{"formula": "aqueous cleavage of the Hf-O bond of Hf(OH)3-OZr(OH)3 (a cluster model of doped or mixed HfO2) by F⁻", "case": "3 further explicit waters, etchant at 1 mol/L, a path on which the metal first binds the new group", "xc": "PBE0-D3(BJ)/SMD//B3LYP-D4", "remark": "this method missed its lab check; the metal has fewer neighbors than in many solids, so may react far more easily than its film; the metal may hold too few waters; ωB97M-V's barriers on metals are below measured ones; forms with a further bridge, which can be much lower, were left out", "activation free energy at 25 °C (largest rise from the reactants or any earlier minimum) [kJ/mol]": 54.5, "base-10 logarithm of the per-bond Eyring rate in s⁻¹ at 25 °C and an etchant concentration of 1 mol L⁻¹": 3.2}
{"formula": "hydroxylated monoclinic ZrO2(-111), with 4.5 bridging OH per nm²", "case": "Zr atom (in C6H18N3Zr; bonded to 3 N, and to 2 O of the surface) of the adsorbed product of the step O-H* + Zr(NMe2)4 → O-Zr(NMe2)3* + HNMe2, coverage 0.75 per nm²", "xc": "r2SCAN ΔSCF on r2SCAN+rVV10 geometries", "remark": "its lab check passed, but had no case like this; its calibration, in a metal, may not carry over; the product may have lower forms; less sure for a transition metal in a compound", "binding energy E_b of the zirconium 3d5/2 level with respect to the vacuum level of the surface without adsorbates (calibrated to one measured line) [eV]": 185.26}